Computed values

compound & space group & case & theory & result \\
\hline
ScNbS4 & P2/m & +2.25% biaxial strain in the (100) plane & PBE+D3(BJ) & electronic density of states near the Fermi level (within about 0.2 eV) 0.119 states/eV per atom; total energy per atom referenced to zero strain 8.696 meV per atom; direction-averaged in-plane stress σ_ip (positive for tension) 3.227 GPa \\
TiSe2 & - & sheet, -2% biaxial strain in its plane & GGA-PBEsol & electronic density of states near the Fermi level (within about 0.2 eV) 0.344 states/eV per atom; total energy per atom referenced to zero strain 7.171 meV per atom; average in-plane stress (tensile positive) -1.772 N/m \\